Calculated properties

formula  symmetry  theory  remark  formation energy referenced to the Cm phases of In₃Sb₃SeTe₈ and In₃Sb₃SeS₈ [meV atom⁻¹]
In₃Sb₃SeTe₄S₄  No. 8  MS2  doubtful: it includes the strain energy of another functional's geometry  18.21